Ge2SSe, sheet
functional: PBE
conduction band minimum below the vacuum level: 3.24 eV

rutile MgF2 (P42/mnm), (100) surface, 9.3 Å film
functional: PBEsol
conduction band minimum below the vacuum level: 3.06 eV

(10-11)-oriented lonsdaleite-type Sn surface, 8.8 Å film, hydrogen-capped
functional: r2SCAN
conduction band minimum below the vacuum level: 3.88 eV

(11-20)-oriented trigonal indium titanium arsenide InTiAs<sub>2</sub> surface (P3m1), 6.3 Å film
functional: PBEsol
conduction band minimum below the vacuum level: 4.84 eV

(010)-oriented monoclinic AlGa<sub>2</sub>B<sub>3</sub>N<sub>6</sub> surface (Cm), 4.3 Å film
functional: LDA
conduction band minimum below the vacuum level: 4.64 eV

Ga2PAs, (100) film, about 8 Å thick ({11-20} on the underlying hexagonal axes), with N for the outermost As
functional: PBE
conduction band minimum below the vacuum level: 4.04 eV

(110)-oriented zinc-blende HgSe surface, 15.5 Å film
functional: PBE+D3(BJ)
conduction band minimum below the vacuum level: 5.09 eV

rhombohedral Bi2Se3 (R-3m), sheet, 2 layers
functional: PBE+rVV10L
conduction band minimum below the vacuum level: 5.12 eV